Calculated properties

Q: What does PBEsol (partly with r²SCAN force constants) + T-matrix and Boltzmann transport give for As incorporated on the N sublattice (As_N) in wurtzite aluminium nitride (uncharged defects, concentration 1×10^20 cm^-3) (remark: the same calculation in r2SCAN missed its lab check)?
A: The average rate of phonon scattering by defects at 2 THz is 2.1 ns⁻¹, the average rate of phonon scattering by defects at 3 THz is 46 ns⁻¹, the average rate of phonon scattering by defects at 4 THz is 410 ns⁻¹, the average rate of phonon scattering by defects at 6 THz is 85 ns⁻¹, the average rate of phonon scattering by defects at 8 THz is 120 ns⁻¹ and the average rate of phonon scattering by defects at 12 THz is 120 ns⁻¹.

Q: What does rev-vdW-DF2 give for the reaction AlH3Cl* → AlH3* + Cl* on Al-terminated θ-CuAl2(001) (remark: this method puts whole depositions too far uphill)?
A: The reaction energy E_rxn, non-interacting separate adsorbates is 0.11 eV.

Q: What does DFT-PBEsol give for Al migration by the vacancy mechanism in Ni (Fm-3m) (path: the lowest for long-range travel, on Ni's site, paired with a vacancy of Ni) (remark: a rival form or path lies close; the same calculation in RPBE missed its lab check)?
A: The volume of migration, defined as +∂Em/∂p is 1.6 Å³, the biaxial strain sensitivity of the activation energy for migration, (111) plane, tension positive, signed minimum over orientations is -33 meV/%, the highest slope of migration energy vs. tensile biaxial strain in the (111) plane among hop orientations is -32 meV/%, the minimum strain derivative of the migration barrier over orientations, uniaxial stress along [100] (tensile strain positive) is -89 meV/% and the upper limit over orientations of the slope of hopping barrier versus tensile strain, uniaxial loading along [100] is 43 meV/%.

Task: estimate the PBEsol on HSE06 geometries result for Fe on Hf's site in HfZrO4 (Pc) (polar orthorhombic phase, Hf and Zr in alternate (001) planes, charge +2, spin 2, about C1 symmetry, nucleus: O with 1 Fe at 1.88 Å, 1 Hf at 2.16 Å and 1 Zr at 2.33 Å, 1.88 Å from the atom with the most spin) (remark: a lower, rearranged state exists; the ground state is unsure; the sign means little, as η is near 1).
Answer: ¹⁷O quadrupole coupling constant 5.10 MHz

Q: What does optB88-vdW//rev-vdW-DF2 give for bond cleavage in MoO(NH3)* yielding MoO(NH2)* and H* on the Mo/N-terminated (001) facet of β-phase Mo2N (remark: the same calculation in rev-vdW-DF2 missed its lab check)?
A: The intrinsic activation energy of the surface step, from the adsorbed reactant is 0.50 eV.

Task: estimate the ωB97M-V/SMD//B3LYP-D4 result for the intermediate in the aqueous oxidation of the Si-Si bond of SiH(SiH3)(OH)-SiH3 (a cluster model of silicon) by peracetic acid (3 further explicit waters, etchant at 1 mol/L, multistep oxidation; at this point: adduct).
Answer: Wiberg index of the scissile Si–Si bond to the leaving group 0.90, charge of the central Si in Knizia's intrinsic atomic orbital scheme 0.79 e and IAO charge on the leaving Si 0.32 e

Task: estimate the ωB97M-V//ωB97X-D3(BJ) result for the gas-phase dissociation CF2=CFCH=CH2⁺ → CH2CHCCF2⁺ + F (parent molecule: 1,1,2-trifluoro-1,3-butadiene) (remark: not checked against measurements).
Answer: dissociation energy (T = 0 K) 4.58 eV

Task: estimate the DD-PBE0 result for interstitial Cl in amorphous In-Ga oxide (In:Ga = 3:1) (at a site where it rests at charge -1 as a chloride ion, with Cl bonded to In at 2.63 Å, In at 2.72 Å, In at 2.84 Å, Fermi level at the conduction band minimum, against ½Cl2) (remark: a learned potential made the glass; not checked against measurements; one site in one model).
Answer: energy of formation for charge state -1 -0.24 eV